compound & case & functional & remark & result \\
\hline
SiO2(0001) (α-quartz, 9.7 geminal SiOH/nm²) & etch step (*O)2Si(OH)2 + H2O(g) + NH3(g) → (*O)Si(OH)3 + *OH + NH3(g) (H2O breaking the Si-O back bond, with NH3 as the proton's relay), 1.44 nm² supercell & r2SCAN+rVV10 & not checked against measurements; a better way to the gas may need less & energy required to desorb the volatile reaction product 0.51 eV \\
Si0.5Ge0.5(100) 2×1 with a single Cl bonded to each dimer atom & etch step (*Ge)(*Si)SiCl2 → the surface without it + SiCl2(g) (SiCl2 leaving; once the site has reacted with 1 HCl), surface unit cell of 1.22 nm² & r2SCAN+rVV10 & this method missed its lab check on desorption; includes the strain of a crowded layer; one random arrangement of the alloy; the product is barely a minimum & reaction energy of the product desorption step 0.74 eV \\
amorphous InGaZnO4 with 6.9 OH per nm² & reaction O-H* + Ta(NtBu)(NEt2)3 → O-Ta(NtBu)(NEt2)2* + HNEt2 (first ligand exchange), 1.16 nm² cell & RPBE//r2SCAN+rVV10 & not checked against measurements; includes a rearrangement after desorption; one patch of a glass that a learned potential made & E_des (product) -1.91 eV \\
otherwise H-covered Ge(001)-2×1 & reaction GeH3* + H* → GeH2* + H2(g) (elimination from an adsorbed fragment; the group's H leaves with the other site's H) at neighbouring atoms of two dimers in one row (Ge-GeH3 and Ge-H), 2.56 nm² cell & HSE06-D3(BJ)//r2SCAN+rVV10 & not checked against measurements; includes a rearrangement after desorption & E_des (product) -1.25 eV \\
Si(111) surface with each topmost Si atom capped by a single CH3 & etch step (*Si)3Si(CH3) + HF(g) + HF(g) → (*Si)2SiF(CH3) + *SiH + HF(g) (HF breaking the Si-Si back bond, with a second HF as the proton's relay), 1.15 nm² supercell & RPBE//r2SCAN+rVV10 & not checked against measurements; a better way to the gas may need less & energy required to desorb the volatile reaction product 0.05 eV \\
chlorinated monoclinic HfO2(-111) (2.3 terminal + 6.9 bridging Cl nm⁻²) & etch step *HfCl2 + *O + HF(g) + HF(g) → *HfCl2-F + *O-H + HF(g) (HF splitting its H-F bond over HfCl2 and O, with a second HF as the proton's relay), at a site where one Hf atom starts bonded to O at 1.98, O at 2.03, O at 2.06, O at 2.17, O at 2.31, Cl at 2.42, Cl at 2.73 Å, 1.31 nm² cell & HSE06-D3(BJ)//r2SCAN+rVV10 & not checked against measurements; a better way to the gas may need less; includes the strain of a crowded layer & reaction energy of the product desorption step 0.59 eV \\
clean rutile TiO2(110) surface & etch step *Ti + *OH + HBr(g) → *Ti-Br + H2O(g) (HBr turning OH into H2O; once the site has reacted with 1 HBr), surface unit cell of 1.15 nm² & HSE06-D3(BJ)//r2SCAN+rVV10 & not checked against measurements; a better way to the gas may need less; sensitive to the slab's thickness & reaction energy of the product desorption step 1.90 eV \\
4H-SiC(0001) surface with each topmost Si atom capped by one OH & etch step (*C)3Si(OH) + HF(g) + H2O(g) → (*C)2SiF(OH) + *CH + H2O(g) (HF breaking the Si-C back bond, with H2O as the proton's relay), 0.98 nm² supercell & HSE06-D3(BJ)//r2SCAN+rVV10 & not checked against measurements; a better way to the gas may need less; on the hexagonally stacked one of this polytype's two terraces & energy required to desorb the volatile reaction product 0.41 eV \\
Nb(110) with 3.3 Cl/nm² on the terrace & etch step *NbCl + *Cl → NbCl2(g) (the Nb is an adatom, and takes Cl from the terrace), surface unit cell of 1.23 nm² & rev-vdW-DF2//r2SCAN+rVV10 & not checked against measurements; the open-shell product is less sure & reaction energy of the product desorption step 5.06 eV; ΔE_des of the volatile product from its most stable adsorbed configuration located 5.23 eV \\
chlorinated α-Al2O3(0001), with 5.1 terminal Cl and 5.1 bridging OH per nm² & etch step *AlCl + *OH + HCl(g) → *AlCl-Cl + H2O(g) (HCl turning OH into H2O), 1.37 nm² cell & ωB97M-V//r2SCAN+rVV10 & not checked against measurements; includes a rearrangement after desorption; the product is barely a minimum & reaction energy of the product desorption step -0.24 eV \\
Pt(111) with 8.4 F/nm² on the terrace & etch step *PtF3 + *F → PtF4(g) (the Pt is an adatom, and takes F from the terrace), surface unit cell of 1.07 nm² & r2SCAN+rVV10 & not checked against measurements; the open-shell product is less sure & reaction energy of the product desorption step 2.49 eV; ΔE_des of the volatile product from its most stable adsorbed configuration located 2.69 eV \\
Ag(111) with 3.5 Cl/nm² on the terrace & etch step *AgCl + *Cl → AgCl2(g) (the Ag is an adatom, and takes Cl from the terrace), surface unit cell of 1.15 nm² & RPBE//r2SCAN+rVV10 & not checked against measurements; the open-shell product is less sure; the product is barely a minimum & reaction energy of the product desorption step 1.65 eV \\
amorphous Ta2O5 surface with an OH density of 4.7 nm⁻² & reaction O-H* + O-Hf(NMe2)3* → (O)2Hf(NMe2)2* + HNMe2 (later ligand exchange; following O-H* + Hf(NMe2)4 → O-Hf(NMe2)3* + HNMe2; the grafted Hf is bonded to one O and one OH of the surface), surface cell area 1.27 nm² & rev-vdW-DF2//r2SCAN+rVV10 & not checked against measurements; one patch of a glass that a learned potential made & E_des (product) 1.62 eV \\
Ru(0001) with 4.0 F/nm² on the terrace & etch step *RuF3 + *F → RuF4(g) (the Ru is an adatom, and takes F from the terrace), surface unit cell of 1.01 nm² & r2SCAN+rVV10 & not checked against measurements; a structure isn't fully relaxed; the open-shell product is less sure & reaction energy of the product desorption step 3.98 eV; ΔE_des of the volatile product from its most stable adsorbed configuration located 4.18 eV \\
β-Si3N4(0001) with 6.0 NH2 and 6.0 NH per nm² & reaction N-H* + MoCl5 → N-MoCl4* + HCl (first ligand exchange), 1.50 nm² cell & HSE06-D3(BJ)//r2SCAN+rVV10 with a ωB97M-V cluster correction & not checked against measurements; includes a rearrangement after desorption; other bonds change too & E_des (product) -1.06 eV \\
Mo(110) with 5.4 Cl/nm² on the terrace & etch step *MoCl3 + *Cl → MoCl4(g) (the Mo is an adatom, and takes Cl from the terrace), surface unit cell of 1.12 nm² & RPBE//r2SCAN+rVV10 & not checked against measurements; a structure isn't fully relaxed; its electronic state is in doubt; the open-shell product is less sure & reaction energy of the product desorption step 2.43 eV \\